| crystal | symmetry | functional | remark | highest phonon wavenumber at q = 0 (without LO–TO splitting) [cm^-1] |
|---|---|---|---|---|
| Zn2SnSe4 | I-42m | DFT-r2SCAN | without LO-TO splitting | 233 |